Calculated properties

Q: What does r²SCAN give for an O atom (bonded to 2 In and 1 Ga; 2.81 Å from the defect) at interstitial H (charge +1; as a hydroxyl; nearest metals Zn at 2.3 Å, Zn at 2.3 Å, Zn at 2.5 Å, In at 2.6 Å and Ga at 2.9 Å) in amorphous InGaZnO$_{4}$ (remark: such values missed their lab check; a learned potential made the glass)?
A: The ¹⁷O quadrupole coupling constant (C_Q) is 4.55 MHz and the η (EFG) is 0.51.